First-principles data

LAK on r2SCAN geometries run on a-InGaZnO4 at a low density of 4.75 g/cm³, Ga atom (neighbours O at 1.82, 1.83, 1.86 and 1.92 Å; nearest metal In at 2.97 Å; 4.2 Å from the defect) at an O vacancy (charge +1; the missing O was bonded to 1 In, 1 Ga and 1 Zn; nearest metals In at 1.7 Å, Zn at 1.9 Å, Ga at 2.7 Å, Zn at 2.9 Å and Zn at 3.6 Å) (remark: a learned potential made the glass; this form is never the stable one in HSE06) finished: s-like net spin within the atom's PAW radius = 0.004 electrons, p-orbital spin population in the atom's PAW sphere = 0.004 electrons, d-orbital spin population in the atom's PAW sphere = 0.001 electrons